DFT-r2SCAN gives the (10-10) face of CsCaBr$_3$ (cesium calcium bromide) in P6$_3$/mmc, no. 194 (20.0 Å film) an EA of 1.50 eV.

PBE+U gives the (110) surface of HfTiO4 in C2/m (10.9 Å film) a theoretical band gap E$_g$ of 3.61 eV. As measured, HfTiO4 (orthorhombic, Pbcn) has an optical gap of 3.42 eV (film, annealed, indirect allowed transition, XPS Hf:Ti 0.38:0.62, optical absorption).

PET-OMAD-S (machine-learned potential) gives rock-salt PSn an atomic volume of 20.9 Å3/atom.

r2SCAN+rVV10 gives a 2D sheet of ordered In$_{0.5}$Ga$_{0.5}$S in R3m, no. 160 (2 layers) a theoretical minimum direct band gap of 1.904 eV.

DFT-PBE predicts that the (100) face of FeCl$_2$ (iron chloride) in P4$_2$/mnm, no. 136 (5.9 Å film) (remark: not the ground state) has a surface energy per unit area of 0.01 J/m^2.

DFT-PBEsol gives the (11-20) surface of In5P3As2 in R3m (4.2 Å film) an ionization potential (IP) of 5.27 eV.

DFT-PBE gives the (11-20) face of ordered AlP$_{0.5}$As$_{0.25}$Sb$_{0.25}$ in R3m, no. 160 (4.1 Å film) an EA of 3.71 eV.

DFT-PBEsol predicts that NbMo$_2$ intermetallic in P-3m1, no. 164 has an atomic volume of 16.0 Å3/atom.

DFT (LDA) gives a 2D sheet of ordered AlTe$_{0.5}$Se$_{0.375}$S$_{0.125}$ (remark: doubtful: it includes the strain energy of another functional's geometry) an E$_{mix}$ (reference: Al$_2$TeSe and Al$_2$TeS sheets of the same type) of -0.649 meV atom⁻¹.

MACE-MPA-0 (machine-learned potential) gives AuCuHgI$_4$ (gold copper mercury iodide) in P222, no. 16 an atomic volume of 37.6 Å3/atom.

PBE+D3(BJ) predicts that Be$_5$ZnO$_6$ (beryllium zinc oxide) in Cm, no. 8 has an atomic volume of 7.6 Å3/atom.

DFT-PBE predicts that the (10-10) surface of wurtzite CdTe in P63mc (8.1 Å film) has an EA of 3.95 eV. When CdTe (F-43m) is measured, the electron affinity is 4.28 eV (p-type).

DFT-PBEsol predicts that NdYTa$_2$O$_8$ (neodymium yttrium tantalum oxide) in P2, no. 3 has a magnetic moment of 0.25 μB per atom.

PBE+D3(BJ) predicts that Ga2TeSe in R-3m (remark: doubtful: it includes the strain energy of another functional's geometry) has a ΔH$_f$ of -0.33 eV/atom.

DFT-PBEsol predicts that cobalt incorporated on the boron sublattice in γ-BLiO$_2$ (1 in 8) has a lattice parameter a of 4.216 Å, a lattice parameter c of 6.847 Å, a ⟨d$_{NN}$⟩ (dopant site, 4-fold coordination) of 1.813 Å and a ΔV/V (per-atom volumes) of 6.050 %.

r2SCAN+D3(BJ) predicts that arsenic incorporated on the sulfur sublattice in ordered Hg$_{0.5}$Cd$_{0.5}$S$_{0.5}$Te$_{0.5}$ in P-4m2, no. 115 (1 in 8) has a ΔE$_{sub}$ of 1.57 eV.

optB88-vdW gives Al$_6$As$_2$GeInP$_6$ in P1, no. 1 (middle pair) a theoretical width of the largest electronic gap close to E$_F$ of 1.032 eV and a theoretical energy separation between the highest filled and lowest empty states of 0.000 eV.

SCAN predicts that Ba4HfZrPb2O12 in I4/mmm (remark: doubtful: it includes the strain energy of another functional's geometry) has a mixing energy relative to Ba$_2$ZrPbO$_6$ and Ba$_2$HfPbO$_6$ in the P4/mmm structure of -0.436 meV atom⁻¹.

DFT-PBE predicts that iron incorporated on the platinum sublattice in K$_2$PtS$_2$ (potassium platinum sulfide) in C2/m, no. 12 (1 in 7) has a net spin magnetisation per cell of 2 μ_B and a maximum site-projected spin moment of 1.897 μ_B.

HSEsol predicts that chromium incorporated on the iridium sublattice in pyrite-type IrO$_2$ (1 in 8) has a net spin magnetisation per cell of 4.998 μ_B and a maximum site-projected spin moment of 2.351 μ_B.

DFT-PBE gives chlorine incorporated on the bromine sublattice in a sheet of ordered YCI$_{0.5}$Br$_{0.5}$ (1 in 4) (remark: doubtful) a work function of 4.57 eV.

DFT-PBEsol predicts that a neutral tin vacancy in Ag$_3$Cu$_3$AlSn intermetallic in Pm, no. 6 (32-atom cell) has a mean density of states in a window of roughly ±0.4 eV centred on E$_F$ of 0.310 states/eV per atom.

DFT-PBEsol gives the (110) face of Au$_2$AgSn intermetallic in Cmcm, no. 63 (10.2 Å film) a theoretical band gap E$_g$ of 0.00 eV.

DFT-r2SCAN predicts that a (100)-oriented film of AgCu$_2$Sn intermetallic (about 9 Å thick (on the ordered crystal's own axes), with In for the outermost Sn) has a work function of 4.61 eV.